Sr2Pd [Pnma]
functional: r2SCAN
volume: 33 Å³/atom

Y3U2O10 [C2/m]
functional: HSE06
calculated least direct gap: 1.77 eV

Lu15BiO16Se8 [Cm]
functional: r²SCANh
calculated band gap: 3.1 eV

La3SbO [Pm-3m]
functional: r²SCAN+rVV10
bulk modulus: 82 GPa